Calculated properties

When a neutral Ba interstitial in Ba3MgTaNbO9 (P3m1) (30-atom cell) is calculated with HSE06 hybrid DFT, the theoretical widest DOS gap near the Fermi level EF is 2.295 eV and the theoretical electronic gap between occupied and empty levels is 0.822 eV. When P substituting for O (next to 1 Mn and 2 Ti) in TiMnO4 (P21/c) (1 in 24) is calculated with DD-RSH-CAM, the theoretical widest DOS gap near the Fermi level EF is 3.071 eV, the theoretical electronic gap between occupied and empty levels is 3.071 eV, the M_tot per cell is 1 μB and the maximum site-projected spin moment is 3.598 μB. When the point defect V_Se^0 (site 1 of 3) in NaPSe3 (P-1) (30-atom cell) is calculated with DD-PBE0, the theoretical widest DOS gap near the Fermi level EF is 1.764 eV and the theoretical electronic gap between occupied and empty levels is 1.764 eV. We ran HSE06+D3(BJ) on WMo3Se8 (P-6m2) and found that its theoretical widest DOS gap near the Fermi level EF is 1.105 eV and its theoretical electronic gap between occupied and empty levels is 1.105 eV.